DFT results

compound & space group & system & functional & result \\
\hline
barium strontium zirconium oxide BaSrZr₂O₆ & No. 44 & under uniaxial strain of -1% in the [100] direction & r2SCAN & distance from O to its farthest first-shell neighbor 2.115 Å; ⟨ε⊥⟩ 0.245 % \\
YBiO₂Se & No. 63 & (100) plane strained biaxially by +2.4% & HSE06 & distance from O to its farthest first-shell neighbor 2.283 Å; lattice strain Δd/d0 of the (100) planes -1.223 % \\
alpha-Ga4GeO8 & C2/m & -1.5% uniaxial strain along [010] & r2SCAN & distance from O to its farthest first-shell neighbor 2.101 Å; ⟨ε⊥⟩ 0.487 % \\
rubidium cobalt oxide RbCo₃O₆ & No. 12 & (010) plane strained biaxially by -1% & PBEsol & distance from O to its farthest first-shell neighbor 1.869 Å; lattice strain Δd/d0 of the (010) planes 0.434 % \\
SO₂ & No. 4 & 1 GPa & HSE06+D3 & distance from O to its farthest first-shell neighbor 1.424 Å; (V − V0)/V0 -11.25 % \\
Ba3SrNi4O8 & Imm2 & -0.5% uniaxial strain along [001] & r2SCAN & distance from O to its farthest first-shell neighbor 1.888 Å; ⟨ε⊥⟩ 0.163 % \\
ordered Ge₀.₅Si₀.₅O₂ & No. 20 & (010) plane strained biaxially by +1.5% & PBEsol & distance from O to its farthest first-shell neighbor 1.743 Å; lattice strain Δd/d0 of the (010) planes -0.405 % \\
barium lanthanum iridium oxide Ba₂LaIrO₆ & No. 12 & (001) plane strained biaxially by -1% & r2SCAN & distance from O to its farthest first-shell neighbor 1.975 Å; lattice strain Δd/d0 of the (001) planes 1.242 % \\
K2CuC2O6 & Fdd2 & at 9 GPa & r2SCAN & distance from O to its farthest first-shell neighbor 1.305 Å; (V − V0)/V0 -16.95 % \\
C18H24N2O4 & P-1 & at 2 GPa & HSE06+D3 & distance from O to its farthest first-shell neighbor 1.277 Å; (V − V0)/V0 -10.64 % \\
MnSO₄ & No. 63 & (001) plane strained biaxially by -2.4% & r2SCAN & distance from O to its farthest first-shell neighbor 1.496 Å; lattice strain Δd/d0 of the (001) planes 2.558 % \\
C2H2N4O12 & P21/c & -1.2% biaxial strain in the (010) plane & r2SCAN+D3(BJ) & distance from O to its farthest first-shell neighbor 1.472 Å; lattice strain Δd/d0 of the (010) planes 0.770 % \\
SrSnO3 & Imma & +1% biaxial strain in the (100) plane & HSE06 & distance from O to its farthest first-shell neighbor 2.076 Å; lattice strain Δd/d0 of the (100) planes -0.637 % \\
BiNbO4 & Cmc21 & -1.5% biaxial strain in the (001) plane & HSE06 & distance from O to its farthest first-shell neighbor 2.292 Å; lattice strain Δd/d0 of the (001) planes 1.323 % \\
C₆H₁₄N₄O₄S₂ & No. 2 & 1 GPa & HSE06+D3 & distance from O to its farthest first-shell neighbor 1.437 Å; (V − V0)/V0 -7.647 % \\
post-perovskite Fe₂O₃ & - & (010) plane strained biaxially by +1.2% & r2SCAN & distance from O to its farthest first-shell neighbor 2.058 Å; lattice strain Δd/d0 of the (010) planes -0.844 % \\
NO₂ & No. 2 & 3 GPa & HSE06+D3 & distance from O to its farthest first-shell neighbor 1.188 Å; (V − V0)/V0 -16.27 % \\
Sr₂TeSeV₄O₁₆ & No. 12 & under uniaxial strain of +1% in the [100] direction & r2SCAN & distance from O to its farthest first-shell neighbor 1.764 Å; ⟨ε⊥⟩ -0.113 % \\
lanthanum yttrium copper oxide La₂YCu₃O₆ & No. 12 & (001) plane strained biaxially by +1.5% & PBEsol & distance from O to its farthest first-shell neighbor 1.805 Å; lattice strain Δd/d0 of the (001) planes -1.968 % \\
C₄O₂Se₄ & No. 14 & (010) plane strained biaxially by -0.75% & HSE06+D3 & distance from O to its farthest first-shell neighbor 1.202 Å; lattice strain Δd/d0 of the (010) planes 0.512 % \\
triclinic CuWO4 & P-1 & - & r2SCAN & distance from O to its farthest first-shell neighbor 2.047 Å \\
C₆H₈N₂O₂ & No. 14 & (010) plane strained biaxially by +2% & HSE06+D3 & distance from O to its farthest first-shell neighbor 1.286 Å; lattice strain Δd/d0 of the (010) planes -0.519 % \\
hafnium tantalum titanium oxide HfTaTi₂O₈ & No. 12 & (001) plane strained biaxially by +4.5% & r2SCAN & distance from O to its farthest first-shell neighbor 2.114 Å; lattice strain Δd/d0 of the (001) planes -5.424 % \\
Co₂PdSiO₄ & No. 42 & (001) plane strained biaxially by -1.5% & r2SCAN & distance from O to its farthest first-shell neighbor 1.637 Å; lattice strain Δd/d0 of the (001) planes 2.256 % \\